| Compound | Symmetry | Functional | Result |
|---|---|---|---|
| tetragonal Sr₂MgGa₄Al₃ | P-4m2, No. 115 | r2SCAN | mean Bader basin volume (Sr) 19.7 Å³; mean Bader basin volume (Mg) 7.3 Å³; mean Bader basin volume (Ga) 31.0 Å³; mean Bader basin volume (Al) 15.8 Å³ |
| rhombohedral Sc₈OS₃ | R-3m, No. 166 | r2SCAN | mean Bader basin volume (Sc) 17.9 Å³; mean Bader basin volume (O) 13.3 Å³; mean Bader basin volume (S) 25.6 Å³ |
| monoclinic La₄IrTe₃ | P2/c, No. 13 | r²SCAN+rVV10 | mean Bader basin volume (La) 24.0 Å³; mean Bader basin volume (Ir) 36.7 Å³; mean Bader basin volume (Te) 43.4 Å³ |
| Ca3Au9Zn2 | Immm | r2SCAN | mean Bader basin volume (Ca) 13.8 Å³; mean Bader basin volume (Au) 24.4 Å³; mean Bader basin volume (Zn) 13.6 Å³ |
| Na3ScF7 | Cm | r2SCAN | mean Bader basin volume (Na) 8.2 Å³; mean Bader basin volume (Sc) 8.1 Å³; mean Bader basin volume (F) 15.4 Å³ |
| monoclinic Ba₅Cr₃O₁₃ | P2₁, No. 4 | r²SCAN+U | mean Bader basin volume (Ba) 24.9 Å³; mean Bader basin volume (Cr) 7.5 Å³; mean Bader basin volume (O) 17.2 Å³ |
| cubic Hf₆PtBi | Pm-3, No. 200 | r2SCAN | mean Bader basin volume (Hf) 18.1 Å³; mean Bader basin volume (Pt) 29.5 Å³; mean Bader basin volume (Bi) 28.7 Å³ |
| orthorhombic PdGaF₅ | Immm, No. 71 | r2SCAN | mean Bader basin volume (Pd) 15.6 Å³; mean Bader basin volume (Ga) 6.3 Å³; mean Bader basin volume (F) 14.4 Å³ |
| monoclinic NiPt | P2/m, No. 10 | r2SCAN | mean Bader basin volume (Ni) 10.5 Å³; mean Bader basin volume (Pt) 16.2 Å³ |
| tetragonal DyFe₄Ge₂ | P4₂/mnm, No. 136 | r2SCAN | mean Bader basin volume (Dy) 16.4 Å³; mean Bader basin volume (Fe) 13.1 Å³; mean Bader basin volume (Ge) 18.6 Å³ |
| orthorhombic ScZr₂ | Cmcm, No. 63 | r2SCAN | mean Bader basin volume (Sc) 14.3 Å³; mean Bader basin volume (Zr) 28.4 Å³ |
| monoclinic Ti₂VTe₄ | Cm, No. 8 | r2SCAN | mean Bader basin volume (Ti) 11.9 Å³; mean Bader basin volume (V) 12.7 Å³; mean Bader basin volume (Te) 35.0 Å³ |
| monoclinic FrLiSO₃·2H₂O | Cm, No. 8 | r2SCAN | mean Bader basin volume (Fr) 41.2 Å³; mean Bader basin volume (Li) 3.1 Å³; mean Bader basin volume (H) 1.8 Å³; mean Bader basin volume (S) 13.3 Å³; mean Bader basin volume (O) 18.2 Å³ |
| Tc(HF2)F4 | P-1 | r²SCAN+rVV10 | mean Bader basin volume (Tc) 9.3 Å³; mean Bader basin volume (H) 0.8 Å³; mean Bader basin volume (F) 14.0 Å³ |
| tetragonal PdAuZn₂ | P4/mmm, No. 123 | r2SCAN | mean Bader basin volume (Pd) 16.9 Å³; mean Bader basin volume (Au) 19.7 Å³; mean Bader basin volume (Zn) 11.2 Å³ |
| tetragonal YScAg₂ | P4/mmm, No. 123 | r2SCAN | mean Bader basin volume (Y) 16.2 Å³; mean Bader basin volume (Sc) 13.1 Å³; mean Bader basin volume (Ag) 29.2 Å³ |